Simulation summary

Q: What does SOGGA give for the (010) facet of Ga$_{2}$CuAsSe$_{2}$ in Cmc2$_{1}$, No. 36 (3.4 Å film)?
A: The valence band maximum below the vacuum level is 5.1 eV.